At the PBEsol on r2SCAN+rVV10 geometries level, an M-phase (P21/c) ZrO2 (-111) film with 6 layers of metal ions and vacuum on both sides (Zr-site Be doping in the second metal layer, 1 Be and 1 vacant O site per 44 Å² of film, uncapped) (remark: the same calculation in r2SCAN+rVV10 missed its lab check; includes a lasting rearrangement of the host; includes a move of the O vacancy to the surface) shows a Be segregation energy relative to the film center, negative when favorable of -0.663 eV per Be. According to one-shot HSE06 on r2SCAN+rVV10 orbitals and geometries, a free-standing (-111) film of 6 cation layers cut from monoclinic (P21/c) HfO2 (bare, doped with 1 Be for Hf and 1 O vacancy per 44 Å² cell, dopants in the second cation layer) (remark: the same calculation in r2SCAN+rVV10 missed its lab check; includes a move of the O vacancy to the surface) has a Be segregation energy relative to the film center, negative when favorable of -0.444 eV per Be. At the r2SCAN+rVV10 level, a vacuum-separated Hf0.5Zr0.5O2 (101) slab containing 6 cation planes and constructed from the tetragonal structure (space group P42/nmc) (indexing cell 3.6 × 3.6 × 5.2 Å, Hf–Zr alternating-plane order, bare faces, 1 Be-for-Hf and 1 O vacancy per 45 Å² cell, dopants in the second cation layer from the surface) (remark: this method missed its lab check; the doped film is only metastable; the doped film is only metastable with the dopants in the middle; includes a rearrangement of a face with the dopants in the middle) shows a Be segregation energy relative to the film center, negative when favorable of -0.970 eV per Be.